First-principles data

## Hf₂GaAs₃ (P-4m2)
SevenNet-0 (machine-learned potential) results
lowest ω_opt(Γ) (< 0 if imaginary): 47.04 cm-1

## Nb₄Rh₄SbAs₃ (P-43m)
SOGGA results
formation enthalpy: -0.3 eV/atom

## IrPS (P2₁3), uniaxially strained by +1.2% along [001]
SevenNet-0 (machine-learned potential) results
lowest ω_opt(Γ) (< 0 if imaginary): 72.13 cm-1

## Hf₅Ni₃ (P4/mmm)
r²SCAN-L results
density of states N(E) averaged over approximately EF ± 0.2 eV: 0.860 states/eV per atom

## Pb₂CdO₂I₂ (C2/m)
rVV10 results
isotropic aggregate VS: 1.457 km/s
ΘD (elastic): 162.9 K

## Zr₂Au₃ (P4/nmm)
PBEsol results
formation enthalpy: -0.6 eV/atom

## Zn4HgS5 (R3m)
PBEsol results
bulk modulus B0: 74 GPa

## RaMgPH (P3m1), ε_biax = -1% in the (0001) plane
r2SCAN results
lattice parameter a: 4.423 angstrom
length of lattice vector c: 5.350 angstrom
calculated density: 5.173 g/cm^3
mean NN distance: 2.255 angstrom
minimum first-shell distance around Mg: 1.902 angstrom
longest Mg bond length in the first coordination shell: 1.902 angstrom